Simulation summary

Compound, Symmetry, Method, E_f [eV per atom], expt.
Re3Ru2OsB9, P-62m, DFT-r2SCAN, -0.4, -
YTc2Si2, I4/mmm, r²SCAN+rVV10, -0.7, -
SrGeN2, #14, DFT-HSE06, -0.6, -
InGaF6, #60, DFT-r2SCAN, -2.8, -
NaCl-type AmO, -, DFT-r2SCAN, -2.8, -
BiOF, Pnma, DFT-r2SCAN, -1.9, -
ScZrH6, #200, DFT-r2SCAN, -0.5, -
Sr3Hg3Sb4, #11, DFT-r2SCAN, -0.7, -
Tl2Ti2O7, #19, DFT-r2SCAN, -2.1, -
BeP2, I-42d, DFT-HSE06, -0.3, -
MgSeO4, #63, DFT-HSE06, -1.4, "MgSeO4 (phase not stated): formation enthalpy = -971.32 kJ/mol (powder, 298.15 K, solution calorimetry)"
FeCo2Ni, P4/mmm, DFT-r2SCAN, -0.1, -